Computed values

At the transition-state theory on optB88-vdW//r²SCAN+rVV10 level, the reaction HfCp2Me2 → C12H15Hf* + H* (by C-H scission; HfCp2Me2 = bis(cyclopentadienyl)dimethylhafnium) at a full inhibitor layer of pyridine (bound by pyridine → pyridine*; 2.5 per nm²) on pristine Ru(0001) (at a gas pressure of 10 Pa, in a 1.57 nm² simulation cell) (remark: not checked against measurements; the inhibitors move aside, over an unknown barrier; with estimated vibrations) shows a kB T² d ln k/dT for the reaction from the adsorbed state at 250 °C of 1.63 eV, a log10(k/s⁻¹) from the adsorbed state at 250 °C of -5.1, a log10 kr (reverse reaction, kr in s⁻¹) at 250 °C of 2.6 and a log10 of the reaction probability at 250 °C of -15.4. According to transition-state theory on rev-vdW-DF2//r²SCAN+rVV10, the reaction O-H* + TiCl4 → O-TiCl3* + HCl on non-crystalline TiO₂ with 4.1 surface OH groups per square nanometer (at a gas pressure of 10 Pa, in a 1.46 nm² simulation cell) (remark: this method missed its lab check on sticking probabilities; a higher saddle may lie on the way; one patch of a glass that a learned potential made; the adsorbed molecule has a nearly broken bond) has a kB T² d ln k/dT for the reaction from the adsorbed state at 250 °C of 0.29 eV and a log10(k/s⁻¹) from the adsorbed state at 250 °C of 10.3. According to transition-state theory on r²SCAN+rVV10, the reaction O-H* + HfCl4 → O-HfCl3* + HCl at a full inhibitor layer of (dimethylamino)trimethylsilane (bound by SiMe3(NMe2) + H* → SiC3H9* + C2H7N; 2.0 per nm²) on β-Si3N4(0001) with 6.0 OH and 6.0 NH per nm² (1.50 nm² cell, gas at 10 Pa) (remark: not checked against measurements; from a constrained structure, not a true saddle; the slab has a lower form; with estimated vibrations) has a kB T² d ln k/dT for the reaction from the adsorbed state at 250 °C of 1.11 eV, a log₁₀ of the Arrhenius prefactor for the surface reaction starting from the adsorbed state, in s⁻¹, at 250 °C of 11.5, a log10(k/s⁻¹) from the adsorbed state at 250 °C of 0.8 and a log10 of the reaction probability at 250 °C of -13.3. According to transition-state theory on ωB97M-V//r²SCAN+rVV10, the reaction MoO2Cl* + H2 → MoHO2* + HCl on hydroxylated monoclinic ZrO2(-111), with 4.5 bridging OH per nm², carrying the product of O-H* + MoO2Cl2 → O-MoO2Cl* + HCl (1.33 nm² cell, gas at 10 Pa) (remark: not checked against measurements; the precursor's own reaction is doubtful) has a kB T² d ln k/dT for the reaction from the adsorbed state at 250 °C of 1.77 eV, a log10(k/s⁻¹) from the adsorbed state at 250 °C of -5.4, a log10 kr (reverse reaction, kr in s⁻¹) at 250 °C of 8.8 and a log10 of the reaction probability at 250 °C of -18.3.